{"compound": "the gas-phase dissociative electron attachment e⁻ + CrO2H(OiPr) → Cr(O)H(OiPr)⁻ + O", "method": "CCSD(T)//ωB97X-D3(BJ)", "remark": "not checked against measurements; a large triples correction", "reaction threshold energy from thermochemistry at 0 K [eV]": 3.84}
{"compound": "the gas-phase dissociative electron attachment e⁻ + SiCl3(hfac) → SiCl2(hfac) + Cl⁻", "system": "hfac: hexafluoroacetylacetonato", "method": "B2GP-PLYP-D3(BJ)//ωB97X-D3(BJ)", "remark": "not checked against measurements", "reaction threshold energy from thermochemistry at 0 K [eV]": -1.04}
{"compound": "the gas-phase ion-pair formation e⁻ + La(NMe2)3 → La(NMe2)2⁺ + NMe2⁻ + e⁻", "method": "r²SCAN-D4//ωB97X-D3(BJ)", "remark": "not checked against measurements", "reaction threshold energy from thermochemistry at 0 K [eV]": 7.35}
{"compound": "gas-phase ion-pair formation e⁻ + Zr(SiMe3)(OMe)3 → Zr(OMe)3⁺ + SiMe3⁻ + e⁻", "method": "PBE0-D3(BJ)//ωB97X-D3(BJ)", "remark": "not checked against measurements", "reaction threshold energy from thermochemistry at 0 K [eV]": 7.61}
{"compound": "gas-phase ion-pair formation e⁻ + Nb(O)H(OiPr)2 → NbH(OiPr)2⁺ + O⁻ + e⁻", "method": "ωB97M-V//ωB97X-D3(BJ)", "remark": "not checked against measurements", "reaction threshold energy from thermochemistry at 0 K [eV]": 12.40}
{"compound": "gas-phase dissociative electron attachment e⁻ + MnCp(CO)(PF3) → MnCp(CO)⁻ + PF3", "method": "r²SCAN-D4//ωB97X-D3(BJ)", "remark": "not checked against measurements; a ground state's spin is unsure", "reaction threshold energy from thermochemistry at 0 K [eV]": 0.53}
{"compound": "the gas-phase dissociative ionization e⁻ + Cr(CO)4(PMe3) → Cr(CO)4⁺ + PMe3 + 2 e⁻", "method": "ωB97M-V//ωB97X-D3(BJ)", "remark": "not checked against measurements; far from the other functionals; a ground state's spin is unsure", "reaction threshold energy from thermochemistry at 0 K [eV]": 8.07}
{"compound": "gas-phase dissociative ionization e⁻ + SiMe3(NEtMe) → SiMe2(NEtMe) + CH3⁺ + 2 e⁻", "method": "CCSD(T)//ωB97X-D3(BJ)", "remark": "not checked against measurements", "reaction threshold energy from thermochemistry at 0 K [eV]": 13.66}
{"compound": "gas-phase dissociative ionization e⁻ + Si(nBu)F3 → Si(nBu)F2⁺ + F + 2 e⁻", "method": "CCSD(T)//ωB97X-D3(BJ)", "remark": "not checked against measurements", "reaction threshold energy from thermochemistry at 0 K [eV]": 14.09}
{"compound": "gas-phase dissociative electron attachment e⁻ + Si(GeH3)(NMe2)3 → Si(GeH3)(NMe2)2 + NMe2⁻", "method": "PBE0-D3(BJ)//ωB97X-D3(BJ)", "remark": "not checked against measurements", "reaction threshold energy from thermochemistry at 0 K [eV]": 3.36}
{"compound": "gas-phase ion-pair formation e⁻ + CrO2Et2 → Cr(O)Et2⁺ (rearranged) + O⁻ + e⁻", "method": "CCSD(T)//ωB97X-D3(BJ)", "remark": "not checked against measurements; some of this molecule's thresholds have a large triples correction", "reaction threshold energy from thermochemistry at 0 K [eV]": 11.36}
{"compound": "gas-phase ion-pair formation e⁻ + Si(NH2)(NMe2)2 → Si(NH2)(NMe2)⁺ + NMe2⁻ + e⁻", "method": "CCSD(T)//ωB97X-D3(BJ)", "remark": "not checked against measurements", "reaction threshold energy from thermochemistry at 0 K [eV]": 9.29}